amorphous In-Ga-Zn oxide (In:Ga:Zn = 1:4:1), O atom (bonded to 3 Ga; 3.95 Å from the defect) at an O vacancy (charge +2; the missing O was bonded to 1 Ga and 2 Zn; nearest metals Ga at 2.2 Å, Zn at 2.4 Å, Zn at 2.6 Å, Ga at 3.2 Å and Ga at 3.5 Å)
functional: LAK on r2SCAN geometries
remark: such values missed their lab check; a learned potential made the glass; includes a lasting rearrangement of the glass
¹⁷O quadrupolar coupling constant C_Q: 5.28 MHz